DFT results

Pnma Ru2Si(001) on R-3 CaSnO3(10-14)
functional: r²SCAN+rVV10 with HSE06 band edges
remark: this method failed a lab check: a barrier's change between two metals on one substrate
n-type Schottky barrier: 0.75 eV
p-type Schottky barrier: 4.06 eV